Calculated properties

Within PBEsol, TiTaRu2Ga4 (P4mm, #99) (keeping the TiTaRu2Al4 lattice) is found to have an electronic DOS in a window of about ±0.2 eV centered on the Fermi energy of 0.682 states/eV per atom.

Within SevenNet-0 (machine-learned potential), In2GaAlO6 (Cm, #8) is found to have a min. optical phonon freq. at Γ (imag. as negative) of 67.68 1/cm.